Relaxed structures from a DFT study of the reaction Si-H + H2S → Si-SH + H2 of one molecule with one Si-H bond in hydrogenated amorphous silicon, with 10% H (modelled as H12Si108)

They can include metastable forms, forms that only their symmetry keeps from distorting, and reference structures, such as a clean host or a free molecule. Many lattices were held, and may come from another functional. Learned potentials proposed many of the starting structures, and made any amorphous part.

A cell of the film after the reaction, with the volatile product taken out (12 H, 1 S and 108 Si atoms), relaxed in r2SCAN+rVV10:
121
Lattice="12.8895 0.1706 -0.2173 0.1676 13.565 -0.2378 -0.2162 -0.2357 13.3633" pbc="T T T"
Si 12.402 2.037 -0.223
Si 4.032 9.004 0.044
Si 11.507 10.618 0.11
Si 4.798 13.141 0.103
Si 6.213 6.09 0.289
Si 8.485 5.247 0.476
H 11.06 7.08 0.54
Si 9.582 7.306 0.567
Si 0.885 11.033 0.604
H 11.29 13.433 0.954
Si 7.222 9.857 1.115
Si 8.568 13.257 1.139
Si 3.212 3.252 1.155
H 1.853 3.851 1.288
Si 6.568 12.062 1.254
Si 5.685 8.118 1.41
Si 7.151 1.75 1.657
Si 4.803 4.881 1.707
Si 12.009 0.942 1.769
Si 2.751 9.975 1.77
Si 3.195 13.299 1.826
Si 0.961 12.808 2.082
Si 9.088 8.983 2.2
Si 8.196 3.729 2.251
Si 10.885 10.482 2.434
Si 3.439 1.759 2.945
H 10.953 6.54 2.862
Si 9.682 12.527 3.084
H 12.792 4.645 3.165
Si 3.537 6.101 3.191
Si 3.892 11.578 3.216
Si 2.513 8.148 3.3
Si 6.431 4.686 3.433
Si 5.651 1.34 3.539
Si 6.029 12.493 3.468
Si 10.715 0.989 3.676
Si 4.908 8.08 3.66
Si 9.38 2.83 4.045
Si 10.523 6.697 4.285
Si 8.632 8.095 4.314
Si 12.423 10.317 4.305
Si 0.678 12.223 4.379
Si 6.661 6.817 4.536
Si 7.996 11.949 4.647
Si 0.425 4.571 4.783
Si 2.741 4.659 4.942
Si 2.737 2.253 5.136
Si 5.939 3.138 5.118
Si 1.097 8.35 5.165
Si 2.84 11.976 5.226
Si 10.106 4.645 5.279
Si 12.167 0.635 5.386
Si 12.515 6.776 5.473
Si 7.93 2.14 5.75
Si 8.639 9.982 5.777
Si 0.508 2.49 5.895
H 11.247 4.171 6.125
Si 10.954 10.632 6.118
Si 7.587 -0.001 6.56
Si 3.376 0.44 6.606
Si 6.753 6.258 6.797
Si 3.327 10.359 6.843
Si 11.381 12.882 6.809
Si 3.261 5.597 7.026
Si 2.765 8.053 6.962
Si 5.31 4.436 7.07
Si 8.822 5.222 7.087
Si 5.634 13.479 7.362
Si 8.377 3.088 7.797
Si 12.133 7.24 7.777
Si 12.138 9.59 7.837
Si 7.376 10.032 7.823
Si 5.279 11.213 7.954
Si 9.429 13.309 7.965
Si 1.298 10.645 8.126
Si 0.825 2.848 8.213
Si 6.661 7.884 8.511
Si 0.362 12.734 8.476
Si 1.93 0.802 8.568
Si 10.172 6.223 8.661
Si 6.315 3.291 8.871
Si 2.145 4.669 8.972
Si 9.785 1.849 9.126
Si 8.95 11.29 9.178
Si 2.58 7.938 9.37
Si 11.881 2.94 9.517
Si 5.525 1.152 9.602
Si 0.805 6.474 9.669
Si 8.288 6.904 9.846
Si 11.104 10.441 9.781
Si 4.862 7.585 10.03
Si 4.353 10.968 10.115
Si 2.214 10.066 10.153
Si 7.239 4.829 10.392
Si 12.333 12.441 10.359
Si 3.302 0.934 10.525
Si 10.882 4.906 10.495
H 12.562 2.167 10.609
Si 3.476 4.429 11.077
Si 6.984 0.455 11.347
Si 8.991 1.724 11.288
Si 12.195 6.778 11.291
Si 8.111 11.813 11.287
Si 5.371 5.738 11.369
Si 5.122 9.353 11.52
Si 3.425 12.533 11.489
Si 10.998 8.885 11.571
Si 8.972 4.042 11.763
Si 8.832 8.06 11.821
Si 1.321 11.489 11.817
Si 10.827 0.365 11.887
Si 7.296 9.775 12.177
Si 3.702 2.445 12.3
H 1.201 4.468 12.444
S 2.15 5.43 12.462
H 12.715 6.556 12.662
Si 9.866 12.283 12.815
H 2.822 7.781 12.904
H 0.749 1.508 13.03
H 11.798 3.239 13.046
Si 5.626 1.286 13.093

A cell of the film with the gas or its products, at a minimum along the reaction's path (14 H, 1 S and 108 Si atoms), relaxed in r2SCAN+rVV10:
123
Lattice="13.0923 -0.1068 0.4186 -0.1023 13.1515 -0.1951 0.4196 -0.1973 13.6696" pbc="T T T"
Si 6.391 7.108 0.136
Si 9.143 2.62 0.448
H 3.584 3.285 0.409
Si 2.095 5.939 0.409
H 6.908 0.422 0.477
Si 12.245 4.689 0.615
Si 8.836 10.152 0.584
Si 4.511 8.484 0.67
Si 4.945 10.786 0.664
H 2.175 1.874 0.773
H 0.896 3.318 1.082
Si 9.534 12.302 1.138
Si 11.307 2.657 1.383
Si 5.91 5.075 1.38
Si 3.654 4.358 1.457
S 1.233 2.159 1.717
Si 0.16 6.298 1.733
Si 3.124 11.791 1.742
Si 11.809 12.361 1.724
Si 7.855 3.86 1.934
Si 6.839 10.593 1.852
Si 7.822 7.531 2.015
Si 12.932 10.2 1.96
Si 9.298 5.769 2.067
Si 9.679 8.93 2.357
Si 11.901 8.19 2.622
Si 8.076 12.173 2.918
Si 4.315 7.932 2.951
Si 1.474 10.795 3.131
Si 3.444 0.632 3.249
Si 6.117 6.511 3.215
Si 2.846 3.026 3.401
Si 5.854 9.503 3.736
Si 11.697 2.562 3.754
Si 0.755 5.99 4.02
Si 1.266 12.979 3.991
Si 12.167 0.228 4.069
Si 7.789 2.941 4.122
Si 9.256 10.525 4.077
Si 0.598 3.646 4.372
Si 10.023 5.986 4.378
Si 7.388 0.662 4.535
Si 2.737 7.338 4.586
Si 11.971 7.289 4.809
Si 5.097 0.113 4.918
Si 9.915 3.703 4.897
Si 1.587 9.336 4.992
Si 7.719 9.165 5.194
Si 10.634 12.035 5.234
Si 4.932 10.993 5.313
Si 3.872 3.322 5.492
Si 6.355 6.109 5.501
Si 6.215 3.819 5.608
Si 8.504 7.089 5.902
Si 2.006 12.789 6.177
Si 8.806 0.039 6.313
Si 4.293 6.843 6.449
Si 2.878 10.643 6.38
Si 12.657 8.739 6.538
Si 3.91 1.204 6.601
Si 6.423 10.132 6.873
Si 12.845 3.383 7.015
Si 11.593 10.844 7.01
Si 10.497 3.549 7.147
Si 3.123 4.877 7.106
Si 8.954 1.894 7.74
Si 6.949 3.214 7.743
Si 7.904 11.667 7.705
Si 0.873 5.212 7.828
Si 13.159 12.44 7.795
Si 5.43 8.32 8.04
Si 9.202 7.884 8.144
Si 9.651 10.242 8.273
Si 13.009 1.545 8.43
Si 12.989 7.238 8.422
Si 5.17 1.899 8.468
Si 2.435 10.09 8.66
H 4.521 6.194 8.867
H 7.485 12.507 8.857
Si 3.607 3.531 8.97
Si 10.251 4.691 9.202
Si 7.229 7.229 9.281
Si 0.948 11.75 9.333
H 5.317 12.019 9.348
Si 1.634 2.384 9.434
Si 6.789 4.905 9.529
Si 10.894 6.895 9.505
H 5.504 0.967 9.575
Si 1.336 8.215 9.637
Si 4.272 9.274 9.793
Si 9.176 1.557 10.015
Si 4.487 5.385 10.144
Si 11.512 1.525 10.218
Si 0.746 4.431 10.174
H 3.654 0.136 10.284
Si 2.193 0.385 10.439
H 7.09 10.752 10.424
Si 5.624 11.024 10.41
Si 9.971 10.727 10.532
Si 8.545 3.833 10.6
Si 11.611 3.716 10.855
Si 3.311 7.403 10.854
Si 12.251 11.007 11.09
Si 9.244 12.886 11.312
Si 7.321 7.87 11.634
H 6.263 8.921 11.792
Si 11.114 7.536 11.924
Si 13.061 8.944 11.862
Si 11.666 -0.008 12.028
Si 9.326 9.042 12.08
Si 1.454 4.447 12.433
Si 4.856 11.789 12.439
H 2.064 3.083 12.505
Si 9.9 4.038 12.47
Si 1.859 0.381 12.678
H 5.26 0.081 12.884
H 3.02 1.252 13.088
Si 3.037 7.787 13.143
Si 2.636 11.53 13.193
Si 1.418 9.507 13.252
Si 8.737 0.303 13.648
Si 10.848 5.8 13.617
Si 12.804 0.648 13.959

A cell of the film with the gas or its products, at a minimum along the reaction's path (14 H, 1 S and 108 Si atoms), relaxed in r2SCAN+rVV10:
123
Lattice="13.0923 -0.1068 0.4186 -0.1023 13.1515 -0.1951 0.4196 -0.1973 13.6696" pbc="T T T"
Si 6.343 7.098 0.168
H 3.658 3.406 0.364
Si 2.032 5.944 0.435
H 6.84 0.444 0.514
Si 9.103 2.609 0.464
H 1.285 2.774 0.61
Si 12.26 4.62 0.611
Si 8.753 10.112 0.629
Si 4.461 8.475 0.7
Si 4.873 10.777 0.694
S 1.95 1.62 0.847
Si 9.412 12.268 1.192
Si 11.288 2.625 1.399
Si 5.869 5.087 1.448
Si 3.606 4.395 1.473
Si 0.096 6.255 1.751
Si 3.049 11.752 1.778
Si 11.668 12.253 1.816
Si 6.756 10.569 1.9
Si 7.807 3.84 1.956
Si 7.792 7.513 2.044
Si 12.869 10.143 2.019
Si 9.263 5.743 2.093
Si 9.633 8.92 2.41
Si 11.84 8.136 2.665
Si 4.258 7.915 2.979
Si 7.983 12.143 2.983
Si 1.409 10.773 3.184
Si 3.301 0.619 3.273
Si 6.087 6.527 3.262
Si 2.833 3.019 3.413
Si 11.644 2.527 3.738
Si 5.774 9.49 3.785
Si 0.719 5.953 4.029
Si 1.165 12.959 4.033
Si 12.085 0.205 4.096
Si 7.733 2.917 4.143
Si 9.206 10.517 4.135
Si 0.569 3.583 4.264
Si 9.967 5.957 4.413
Si 7.297 0.647 4.577
Si 2.686 7.319 4.614
Si 4.999 0.106 4.934
Si 9.87 3.671 4.911
Si 11.924 7.242 4.851
Si 1.537 9.318 5.043
Si 7.659 9.149 5.226
Si 10.577 12.037 5.309
Si 4.857 10.991 5.36
Si 3.789 3.316 5.52
Si 6.305 6.098 5.539
Si 6.143 3.808 5.612
Si 8.453 7.072 5.937
Si 1.917 12.784 6.219
Si 8.727 0.03 6.352
Si 2.805 10.646 6.442
Si 4.243 6.837 6.479
Si 3.83 1.194 6.624
Si 12.598 8.728 6.567
Si 6.366 10.125 6.899
Si 12.853 3.318 6.979
Si 10.489 3.5 7.146
Si 3.072 4.876 7.137
Si 11.56 10.844 7.088
Si 7.844 11.651 7.744
Si 8.89 1.895 7.756
Si 6.88 3.214 7.75
Si 0.807 5.204 7.8
Si 13.142 12.426 7.938
Si 5.377 8.317 8.066
Si 9.153 7.868 8.171
Si 9.594 10.223 8.303
Si 12.943 7.234 8.441
Si 12.98 1.54 8.494
Si 5.098 1.898 8.481
Si 2.38 10.139 8.744
H 4.462 6.195 8.896
H 7.417 12.481 8.898
Si 3.548 3.533 9.01
Si 10.219 4.671 9.192
Si 7.174 7.224 9.303
H 5.221 12.027 9.389
Si 1.559 2.435 9.519
Si 6.731 4.905 9.54
Si 10.848 6.878 9.525
Si 0.981 11.845 9.516
H 5.424 0.945 9.573
Si 1.273 8.234 9.669
Si 4.225 9.265 9.821
Si 9.108 1.556 10.031
Si 0.659 4.505 10.174
Si 4.435 5.387 10.175
Si 11.439 1.533 10.253
H 7.001 10.798 10.507
Si 5.532 11.04 10.458
H 3.612 0.329 10.622
Si 8.504 3.842 10.596
Si 9.913 10.711 10.561
Si 2.141 0.553 10.718
Si 11.55 3.722 10.886
Si 3.252 7.406 10.881
Si 12.205 11.004 11.138
Si 9.06 12.844 11.302
Si 7.261 7.858 11.659
H 6.204 8.91 11.82
Si 12.982 8.923 11.899
Si 11.457 -0.057 12.02
H 6.194 2.383 11.955
Si 11.053 7.502 11.954
Si 9.27 9.019 12.117
H 2.183 3.168 12.35
Si 1.457 4.47 12.401
Si 9.833 4.039 12.49
Si 4.737 11.793 12.483
H 5.901 2.668 12.582
Si 1.536 0.297 12.916
H 5.119 0.082 12.958
Si 2.987 7.782 13.172
Si 2.53 11.477 13.243
Si 1.336 9.456 13.297
Si 8.665 0.293 13.667
Si 10.842 5.758 13.653
Si 12.48 0.49 13.997

A cell of the film after the reaction, with the volatile product taken out (12 H, 1 S and 108 Si atoms), relaxed in r2SCAN+rVV10:
121
Lattice="13.0923 -0.1068 0.4186 -0.1023 13.1515 -0.1951 0.4196 -0.1973 13.6696" pbc="T T T"
Si 6.344 7.1 0.17
H 3.674 3.405 0.348
Si 2.035 5.943 0.433
H 6.845 0.445 0.515
Si 9.106 2.61 0.468
H 1.282 2.777 0.611
Si 12.26 4.621 0.611
Si 8.754 10.113 0.63
Si 4.462 8.479 0.699
Si 4.875 10.783 0.692
S 1.944 1.621 0.851
Si 9.415 12.268 1.196
Si 11.291 2.626 1.401
Si 5.87 5.088 1.448
Si 3.611 4.389 1.462
Si 0.1 6.255 1.75
Si 3.05 11.754 1.778
Si 11.671 12.252 1.817
Si 6.757 10.57 1.9
Si 7.809 3.841 1.958
Si 7.793 7.514 2.046
Si 12.871 10.143 2.018
Si 9.263 5.744 2.096
Si 9.635 8.921 2.41
Si 11.842 8.135 2.664
Si 4.258 7.916 2.977
Si 7.984 12.143 2.985
Si 1.41 10.773 3.184
Si 3.301 0.619 3.274
Si 6.087 6.528 3.262
Si 2.835 3.019 3.409
Si 11.644 2.527 3.74
Si 5.775 9.49 3.785
Si 0.72 5.953 4.029
Si 1.165 12.959 4.034
Si 12.085 0.205 4.097
Si 7.734 2.918 4.145
Si 9.207 10.517 4.135
Si 0.57 3.583 4.265
Si 9.967 5.958 4.415
Si 7.298 0.647 4.579
Si 2.686 7.32 4.612
Si 5 0.105 4.935
Si 9.87 3.671 4.913
Si 11.924 7.242 4.851
Si 1.536 9.318 5.043
Si 7.66 9.149 5.227
Si 10.577 12.036 5.309
Si 4.857 10.99 5.361
Si 3.789 3.316 5.516
Si 6.305 6.099 5.54
Si 6.143 3.809 5.613
Si 8.454 7.072 5.938
Si 1.916 12.784 6.22
Si 8.727 0.029 6.354
Si 2.805 10.646 6.441
Si 4.243 6.837 6.478
Si 3.829 1.195 6.622
Si 12.597 8.727 6.567
Si 6.366 10.124 6.9
Si 12.851 3.317 6.98
Si 10.486 3.501 7.15
Si 3.07 4.877 7.133
Si 11.559 10.842 7.088
Si 7.844 11.649 7.744
Si 8.888 1.894 7.758
Si 6.879 3.212 7.752
Si 0.806 5.204 7.799
Si 13.141 12.424 7.938
Si 5.376 8.316 8.067
Si 9.151 7.866 8.174
Si 9.593 10.221 8.304
Si 12.94 7.232 8.442
Si 12.978 1.538 8.493
Si 5.095 1.897 8.481
Si 2.379 10.138 8.743
H 4.46 6.197 8.89
H 7.417 12.48 8.898
Si 3.544 3.533 9.005
Si 10.212 4.668 9.199
Si 7.173 7.222 9.305
H 5.22 12.027 9.386
Si 1.557 2.435 9.518
Si 6.728 4.903 9.543
Si 10.845 6.875 9.528
Si 0.981 11.844 9.515
H 5.418 0.946 9.574
Si 1.271 8.233 9.668
Si 4.224 9.265 9.821
Si 9.108 1.553 10.033
Si 0.658 4.505 10.173
Si 4.429 5.389 10.168
Si 11.439 1.532 10.253
H 7 10.798 10.505
Si 5.53 11.041 10.456
H 3.608 0.325 10.619
Si 8.495 3.835 10.605
Si 9.914 10.71 10.562
Si 2.139 0.552 10.717
Si 11.55 3.721 10.888
Si 3.251 7.406 10.88
Si 12.206 11.002 11.139
Si 9.062 12.842 11.303
Si 7.262 7.859 11.661
H 6.204 8.911 11.82
Si 12.983 8.921 11.9
Si 11.46 -0.058 12.02
Si 11.054 7.501 11.956
Si 9.271 9.019 12.118
H 2.178 3.167 12.351
Si 1.456 4.471 12.4
Si 9.835 4.039 12.493
Si 4.739 11.801 12.48
H 5.123 0.093 12.944
Si 1.536 0.299 12.916
Si 2.989 7.782 13.171
Si 2.532 11.48 13.242
Si 1.339 9.457 13.296
Si 8.671 0.294 13.668
Si 10.842 5.758 13.656
Si 12.48 0.49 13.998

A cell of the film after the reaction, with the volatile product taken out (12 H, 1 S and 108 Si atoms), relaxed in r2SCAN+rVV10:
121
Lattice="13.0923 -0.1068 0.4186 -0.1023 13.1515 -0.1951 0.4196 -0.1973 13.6696" pbc="T T T"
Si 6.345 7.096 0.176
H 3.757 3.454 0.314
Si 2.028 5.93 0.425
H 6.843 0.441 0.518
Si 9.104 2.608 0.472
Si 12.269 4.597 0.605
Si 8.746 10.103 0.634
H 3.102 1.659 0.651
Si 4.458 8.465 0.701
Si 4.866 10.769 0.703
S 1.775 1.808 0.812
Si 9.401 12.258 1.206
Si 11.288 2.618 1.406
Si 3.613 4.396 1.458
Si 5.872 5.092 1.464
Si 0.096 6.236 1.749
Si 3.038 11.735 1.786
Si 11.654 12.232 1.827
Si 6.75 10.558 1.906
Si 7.807 3.838 1.963
Si 12.865 10.127 2.018
Si 9.266 5.739 2.098
Si 7.795 7.509 2.051
Si 9.634 8.915 2.415
Si 11.838 8.12 2.663
Si 4.253 7.907 2.98
Si 7.973 12.132 2.994
Si 1.399 10.758 3.19
Si 3.276 0.606 3.261
Si 6.091 6.531 3.274
Si 2.821 3.012 3.394
Si 11.637 2.521 3.744
Si 5.768 9.481 3.79
Si 0.715 5.946 4.029
Si 1.149 12.947 4.032
Si 12.071 0.197 4.101
Si 7.73 2.911 4.147
Si 9.202 10.508 4.142
Si 0.563 3.578 4.262
Si 9.963 5.952 4.419
Si 7.287 0.641 4.582
Si 2.683 7.311 4.616
Si 4.986 0.102 4.925
Si 9.865 3.665 4.918
Si 11.921 7.235 4.853
Si 1.531 9.308 5.05
Si 7.654 9.142 5.233
Si 10.567 12.03 5.318
Si 4.851 10.987 5.36
Si 3.786 3.307 5.503
Si 6.303 6.092 5.548
Si 6.139 3.802 5.615
Si 8.451 7.067 5.945
Si 1.909 12.778 6.216
Si 8.716 0.023 6.359
Si 2.8 10.642 6.443
Si 4.239 6.83 6.482
Si 3.82 1.19 6.616
Si 12.591 8.721 6.57
Si 6.36 10.122 6.903
Si 12.847 3.312 6.978
Si 3.064 4.866 7.125
Si 11.554 10.838 7.094
Si 10.481 3.494 7.154
Si 8.884 1.887 7.763
Si 6.872 3.204 7.755
Si 0.802 5.199 7.797
Si 7.838 11.644 7.753
Si 13.139 12.421 7.942
Si 5.373 8.312 8.07
Si 9.148 7.862 8.179
Si 9.588 10.217 8.311
Si 12.937 7.227 8.442
Si 12.975 1.535 8.494
Si 5.084 1.889 8.476
Si 2.379 10.137 8.747
H 4.461 6.187 8.886
H 7.41 12.475 8.908
Si 3.536 3.527 9.002
Si 10.207 4.663 9.202
Si 7.168 7.215 9.308
H 5.211 12.029 9.4
Si 1.543 2.442 9.523
Si 6.723 4.895 9.546
Si 10.843 6.87 9.532
Si 0.982 11.844 9.522
H 5.401 0.935 9.569
Si 1.269 8.23 9.666
Si 4.223 9.261 9.825
Si 9.107 1.547 10.039
Si 0.658 4.518 10.177
Si 4.424 5.382 10.165
Si 11.439 1.533 10.255
H 6.994 10.806 10.521
Si 5.523 11.04 10.466
H 3.588 0.339 10.646
Si 8.493 3.83 10.61
Si 9.913 10.704 10.568
Si 2.115 0.564 10.733
Si 11.551 3.722 10.889
Si 3.246 7.4 10.878
Si 12.206 10.995 11.139
Si 9.077 12.84 11.315
Si 7.26 7.853 11.665
H 6.204 8.907 11.825
Si 12.982 8.914 11.9
Si 11.476 -0.059 12.021
Si 11.054 7.493 11.961
Si 9.27 9.01 12.122
H 2.228 3.167 12.314
Si 1.468 4.442 12.4
Si 9.836 4.036 12.495
Si 4.728 11.788 12.493
Si 1.539 0.303 12.941
H 5.122 0.081 12.961
Si 2.984 7.77 13.171
Si 1.337 9.448 13.296
Si 2.522 11.476 13.259
Si 8.671 0.292 13.676
Si 10.854 5.748 13.661
Si 12.472 0.473 14.016

A cell of the film with the gas or its products, at a minimum along the reaction's path (14 H, 1 S and 108 Si atoms), relaxed in r2SCAN+rVV10:
123
Lattice="12.8895 0.1706 -0.2173 0.1676 13.565 -0.2378 -0.2162 -0.2357 13.3633" pbc="T T T"
Si 3.949 8.942 0.116
Si 11.456 10.629 0.197
Si 4.731 13.209 0.181
H 11.098 4.275 0.283
Si 6.14 6.146 0.371
Si 8.4 5.305 0.556
H 10.987 7.175 0.611
Si 9.506 7.363 0.657
Si 0.833 11.046 0.681
H 11.268 13.428 1.01
Si 3.135 3.325 1.214
H 1.828 4.06 1.229
H 12.786 4.486 1.216
Si 7.152 9.912 1.196
Si 8.512 13.306 1.206
Si 6.505 12.121 1.321
Si 5.631 8.163 1.511
S 11.483 4.47 1.559
Si 7.075 1.8 1.721
Si 11.998 0.947 1.8
Si 4.749 4.924 1.802
Si 2.688 9.971 1.831
Si 3.125 13.344 1.906
Si 0.909 12.795 2.189
Si 8.123 3.772 2.319
Si 9.014 9.038 2.29
Si 10.83 10.521 2.52
Si 3.329 1.824 3.018
H 10.984 6.767 2.998
Si 9.641 12.582 3.149
Si 3.496 6.134 3.307
Si 3.842 11.605 3.27
H 12.827 4.799 3.388
Si 2.45 8.172 3.399
Si 6.378 4.725 3.525
Si 5.967 12.552 3.535
Si 5.56 1.403 3.601
Si 10.691 1.049 3.704
Si 4.854 8.123 3.763
Si 9.33 2.872 4.096
Si 10.49 6.797 4.402
Si 8.571 8.153 4.408
Si 12.364 10.348 4.398
Si 0.633 12.243 4.483
Si 6.615 6.855 4.628
Si 7.944 12.011 4.712
Si 0.424 4.654 5.004
Si 2.736 4.701 5.08
Si 2.689 2.293 5.231
Si 5.897 3.168 5.205
Si 10.058 4.704 5.31
Si 1.047 8.388 5.272
Si 2.806 11.989 5.299
Si 12.113 0.679 5.448
Si 12.459 6.839 5.64
Si 7.9 2.172 5.819
Si 8.57 10.043 5.853
Si 0.468 2.523 5.997
H 11.216 4.211 6.121
Si 10.889 10.672 6.2
Si 7.542 0.036 6.645
Si 3.333 0.458 6.681
Si 6.743 6.281 6.883
Si 3.294 10.386 6.928
Si 11.327 12.923 6.876
Si 2.735 8.084 7.046
Si 5.298 4.467 7.166
Si 8.82 5.25 7.167
Si 3.26 5.635 7.154
Si 5.422 -0.061 7.684
Si 8.345 3.119 7.867
Si 12.057 7.301 7.914
Si 12.073 9.634 7.923
Si 7.332 10.063 7.912
Si 5.236 11.24 8.055
Si 9.383 13.326 8.054
Si 1.251 10.666 8.198
Si 0.789 2.867 8.307
Si 0.312 12.753 8.542
Si 1.888 0.816 8.647
Si 6.631 7.907 8.592
Si 10.131 6.233 8.789
Si 6.289 3.311 8.954
Si 2.093 4.698 9.061
Si 9.732 1.87 9.205
Si 8.909 11.303 9.276
Si 2.541 7.965 9.446
Si 11.835 2.935 9.59
Si 5.484 1.182 9.682
Si 0.765 6.5 9.732
Si 11.06 10.42 9.888
Si 8.229 6.912 9.953
Si 4.822 7.601 10.092
Si 2.16 10.088 10.229
Si 4.3 10.991 10.215
Si 12.273 12.419 10.412
Si 7.164 4.847 10.496
Si 3.256 0.97 10.605
H 12.517 2.103 10.632
Si 10.871 4.902 10.613
Si 3.3 4.546 11.209
Si 6.935 0.497 11.439
Si 8.959 1.753 11.381
Si 12.253 6.723 11.423
Si 8.038 11.84 11.37
Si 5.275 5.755 11.455
Si 5.053 9.348 11.607
Si 3.366 12.568 11.573
Si 10.996 8.847 11.691
Si 10.773 0.34 11.925
Si 8.913 4.074 11.854
Si 8.789 8.092 11.907
Si 1.265 11.507 11.891
H 2.332 5.303 12.074
Si 7.233 9.799 12.258
Si 3.589 2.52 12.362
H 12.52 2.955 12.79
H 0.083 6.249 12.915
Si 9.808 12.292 12.89
H 0.865 0.749 13.01
H 2.799 7.627 13.017
Si 12.409 1.512 13.089
Si 5.544 1.365 13.155

A cell of the film with the gas or its products, at a minimum along the reaction's path (14 H, 1 S and 108 Si atoms), relaxed in r2SCAN+rVV10:
123
Lattice="12.8895 0.1706 -0.2173 0.1676 13.565 -0.2378 -0.2162 -0.2357 13.3633" pbc="T T T"
Si 12.306 1.971 0.035
Si 3.945 8.941 0.142
Si 11.429 10.634 0.224
Si 4.718 13.209 0.217
S 11.686 4.007 0.378
Si 6.148 6.138 0.393
Si 8.403 5.275 0.569
H 10.996 7.105 0.636
Si 9.513 7.326 0.669
Si 0.816 11.014 0.715
H 11.204 13.261 1.109
Si 3.115 3.338 1.245
Si 7.148 9.896 1.219
H 1.811 4.071 1.252
Si 8.482 13.291 1.257
Si 6.482 12.103 1.359
Si 5.624 8.151 1.532
H 12.265 4.091 1.595
Si 7.062 1.792 1.76
Si 4.747 4.922 1.822
Si 11.911 0.774 1.93
Si 2.681 9.958 1.858
Si 3.11 13.345 1.937
Si 0.917 12.74 2.24
Si 8.136 3.757 2.344
Si 9.014 9.008 2.303
Si 10.809 10.508 2.552
Si 3.301 1.826 3.045
H 10.891 6.569 2.969
Si 9.584 12.539 3.208
H 12.722 4.675 3.327
Si 3.494 6.135 3.326
Si 3.812 11.601 3.305
Si 2.445 8.167 3.422
Si 6.378 4.713 3.538
Si 5.532 1.395 3.625
Si 5.933 12.538 3.569
Si 10.626 0.985 3.815
Si 4.849 8.135 3.786
Si 9.314 2.854 4.139
Si 10.453 6.724 4.39
Si 8.562 8.124 4.42
Si 12.339 10.335 4.432
Si 0.617 12.223 4.538
Si 6.594 6.845 4.642
Si 7.891 11.971 4.757
Si 0.365 4.603 4.942
Si 2.68 4.691 5.071
Si 5.861 3.169 5.216
Si 2.659 2.286 5.262
Si 1.028 8.381 5.284
Si 2.789 11.985 5.342
Si 10.034 4.669 5.381
Si 12.102 0.655 5.512
Si 12.441 6.816 5.592
Si 7.851 2.161 5.84
Si 8.556 10.01 5.887
Si 0.437 2.517 6.036
H 11.178 4.195 6.223
Si 10.868 10.668 6.238
Si 7.505 0.022 6.668
Si 3.303 0.46 6.718
Si 6.692 6.288 6.901
Si 11.307 12.913 6.937
Si 3.27 10.389 6.971
Si 2.7 8.088 7.07
Si 5.241 4.474 7.168
Si 8.757 5.243 7.194
Si 3.194 5.632 7.154
Si 5.39 -0.059 7.72
Si 8.278 3.113 7.889
Si 12.037 7.295 7.884
Si 7.311 10.062 7.941
Si 12.057 9.64 7.959
Si 5.215 11.242 8.091
Si 9.346 13.325 8.077
Si 1.226 10.685 8.243
Si 0.748 2.876 8.357
Si 6.594 7.916 8.611
Si 0.281 12.768 8.614
Si 1.856 0.827 8.686
Si 10.1 6.25 8.77
Si 6.223 3.326 8.968
Si 2.075 4.705 9.096
Si 9.677 1.874 9.214
Si 8.885 11.31 9.307
Si 2.511 7.977 9.473
Si 11.763 2.944 9.616
Si 5.443 1.193 9.712
Si 0.733 6.51 9.726
Si 8.215 6.93 9.949
Si 11.047 10.466 9.93
Si 4.796 7.616 10.118
Si 2.139 10.102 10.271
Si 4.279 11.007 10.254
Si 7.152 4.862 10.48
Si 12.258 12.486 10.507
Si 3.225 0.994 10.646
Si 10.816 4.933 10.604
H 12.367 2.107 10.702
Si 3.336 4.583 11.232
Si 8.907 1.77 11.388
Si 12.216 6.743 11.408
Si 8.015 11.847 11.399
Si 6.897 0.501 11.463
Si 5.3 5.778 11.47
Si 5.041 9.36 11.635
Si 3.346 12.589 11.611
H 0.922 3.391 11.72
Si 10.979 8.865 11.706
Si 8.875 4.09 11.852
Si 8.784 8.082 11.922
Si 1.253 11.523 11.945
Si 10.726 0.414 12.026
H 2.424 5.41 12.087
H 0.654 3.895 12.201
Si 7.227 9.79 12.281
Si 3.59 2.548 12.4
H 0.068 6.272 12.886
Si 9.771 12.308 12.93
H 2.786 7.636 13.04
Si 5.53 1.366 13.194
H 0.644 1.501 13.227
